First-principles data

Task: estimate the DFT-PBEsol result for beta-Mg2P2O7 [C2/m].
Answer: calculated band gap 5.43 eV

Task: estimate the PBE0@PBE result for SnSi2C3 [I-4m2].
Answer: calculated band gap 2.56 eV